Computed values

[r2SCAN] GaAs, (110)-oriented surface, 8.0 Å film: electron affinity = 3.95 eV; vs observed: electron affinity 4.07 eV (single crystal, (110) face, photoelectric threshold minus gap)
[PBEsol] ordered Sn0.5Ge0.5BiSbTe4 (C2/m, No. 12) (remark: doubtful: the cell and its end members may not have kept one structure): energy of mixing from GeBiSbTe4 and SnBiSbTe4 in the C2/m structure = 3.624 meV/atom
[PBEsol] ordered Ta0.5Nb0.5Al3 (C2/m, No. 12), Zn substituting for Al (next to 8 Al, 2 Nb and 2 Ta), 1 in 18: substitution energy = 0.30 eV
[PET-OMat-S (machine-learned potential)] hcp Ag (P63/mmc), neutral Ag vacancy, 36-atom cell, from the pure elements: formation energy = 0.74 eV; vs observed: Ag (Fm-3m): vacancy formation energy 1.13 eV (best value from quenching and positron annihilation)
[r2SCAN] ordered Ga0.5Al0.5P0.25As0.75 (P1, No. 1), neutral As vacancy (site 3 of 3), 32-atom cell (remark: doubtful): net spin moment of the cell = 1 μB
[PBE] FePd2Pt (Fmmm): volume = 14.7 Å³/atom
[PBE+D3(BJ)] rock salt MgSe (Fm-3m, No. 225), Sb substituting for Se, 1 in 16 (remark: doubtful: it includes the strain energy of another functional's geometry): substitution energy = 3.42 eV
[PBE] rock salt YAs, (001)-oriented surface, 11.7 Å film: density of states within about 0.2 eV of the Fermi level = 0.090 states/eV per atom
[PBEsol] TaVN2 (P-6, No. 174): theoretical band gap = 0.00 eV
[PBE+D3(BJ)] BiSb3S3Te3 (Cm, No. 8): volume = 27.6 Å³/atom
[PBEsol] Ni2Al5 (C2/m, No. 12), neutral Al vacancy (next to 10 Al and 2 Ni), 28-atom cell, Ni-rich: formation energy = 0.53 eV
[r2SCAN] HfSnS2Se2, Cl substituting for S in a sheet, 25% Cl: height between the outermost atoms = 3.118 Å, mean distance from the doped site to its 3 nearest neighbours = 2.772 Å, change in area per atom = 2.632 %